Computed values

N_O in low-density a-InGaZnO4 (4.75 g/cm³), on a threefold-coordinated O site with Ga (1.86, 1.89 Å) and In (2.23 Å) neighbors in the pristine host
functional: HSE
remark: a learned potential made the glass; not checked against measurements, and a related check on crystals missed; a single hole may be bound too weakly; one site in one model; includes a lasting rearrangement of the glass
effective correlation energy U_eff: -0.60 eV

Si_C defect near the polar-face SiO2/4H-SiC interface, 0.4 Å inside 4H-SiC from interface 2, where its C face (000-1) meets SiO2, site bonded to 4 Si
functional: TASK
remark: one site in one model; includes a wider rearrangement of the stack; the same calculation in HSE06 missed its lab check
effective U for charge state +1: 2.05 eV